1. orthorhombic Ti5TaRu6 in Immm, #71, neutral antisite Ru on the Ti sublattice (RuTi) (site 1 of 3), 24-atom host supercell, chemical potentials taken from the elemental phases: TM (remark: doubtful: it includes the strain energy of another functional's geometry) E_form 2.64 eV